Calculated properties

1. yttrium silver telluride (Y4AgTe3) (space group Cmmm): r²SCAN+rVV10 real part of the relative permittivity at 633 nm 0.66, ε″(633 nm) 7.8